Crystal & System & Functional & Remark & -2/-3 CTL relative to the Si$_{0.25}$Ge$_{0.75}$ VBM [eV] \\
\hline
V_Ge near the interface of SiO$_2$ on strain-relaxed Si$_{0.25}$Ge$_{0.75}$(001) & 6.1 Å into Si$_{0.25}$Ge$_{0.75}$ from interface 2, local environment 3 Ge + 1 Si & TASK & one site in one model; one charge is only metastable; a nearby site is lower; a lower state of another sort isn't counted; the same calculation in HSE06 missed its lab check & 0.86 \\